Computed values

Ti2NbGe6 (C222, no. 21), -2% biaxial strain in the (010) plane
functional: r2SCAN
lattice constant a: 4.844 Å
lattice constant b: 8.625 Å
lattice constant c: 6.635 Å
density: 7.481 g/cm³
mean distance to the nearest neighbour: 2.621 Å
shortest distance from Ge to its first shell of neighbours: 2.613 Å

hafnium silicate (HfSiO4) (P-3m1, no. 164)
functional: PBE
lattice constant a: 5.552 Å
lattice constant c: 10.19 Å
density: 3.304 g/cm³
mean distance to the nearest neighbour: 1.748 Å
measured: HfSiO4 (zircon type (hafnon), I41/amd): density 6.97 g/cm³ (synthetic)

HfTa3Si4 (Pmm2, no. 25)
functional: PBE
lattice constant a: 3.346 Å
lattice constant b: 8.027 Å
lattice constant c: 4.931 Å
density: 10.45 g/cm³
mean distance to the nearest neighbour: 2.675 Å
shortest distance from Hf to its first shell of neighbours: 2.730 Å

ZnHfF6 (Fm-3m, no. 225)
functional: PBE
lattice constant a: 8.134 Å
density: 4.416 g/cm³
mean distance to the nearest neighbour: 2.022 Å
shortest distance from Zn to its first shell of neighbours: 2.049 Å
longest distance from Zn to its first shell of neighbours: 2.049 Å